## Heusler FeCo2Ge [Fm-3m], uniaxially strained by +2.4% along [110], zero transverse strain
GGA-PBEsol results
calculated band gap E_g: 0.00 eV

## zinc-blende ZnSe [F-43m], uniaxially strained by +4.5% along [110], zero transverse strain
GGA-PBEsol results
calculated band gap E_g: 0.96 eV
experiment: unstrained ZnSe (cubic, F-43m): band gap = 2.6 eV